1. NaMnTi₂F₁₁ (space group C2/m): PBE+U enthalpy of formation -3.50 eV atom⁻¹
2. ordered Ge₀.₂₅Si₀.₇₅ (space group R3m): GFN1-xTB (tight binding) lowest zone-center optical phonon frequency (negative if imaginary) 79.57 cm^-1
3. TiNbRu4 (space group F-43m): vdW-DF-cx (remark: doubtful: it includes the strain energy of another functional's geometry) enthalpy of formation -0.06 eV atom⁻¹
4. 1T-HfS₂ (space group P-3m1), uniaxial [1-100] strain of -1%: PBE+D3(BJ) avg. transverse strain εT 0.168 %
5. KTiOSe (space group Pmm2): PBE electronic density of states near the Fermi level (within about 0.2 eV) 0.457 states/eV per atom, mean Fermi speed 1.696 10⁵ m/s, near-EF spin polarization 98.59 %, largest atomic spin magnetic moment 0.820 Bohr magnetons
6. CsMgBi (space group P4/nmm): revTPSS calculated bandgap 0.67 eV
7. HfSnO₄ (space group Cmmm), biaxial ε∥ = +3%, (001) plane: LDA volume per atom 12.6 Å3/atom
8. CuAlHfTiO₆ (space group R3): SevenNet-l3i5 (machine-learned potential) enthalpy of formation -2.64 eV atom⁻¹
9. MoRu2Ir2Al4 (space group P3m1): PET-OMat-S (machine-learned potential) volume per atom 17.1 Å3/atom
10. ScSnSbSe₄, ultrathin sheet: LDA (remark: doubtful) ionization potential (IP) 4.88 eV
11. Ca₄PdO₆ (space group R-3c): PBE enthalpy of formation -2.32 eV atom⁻¹
12. LiAl₂ (space group Fm-3m): MS2 volume per atom 17.4 Å3/atom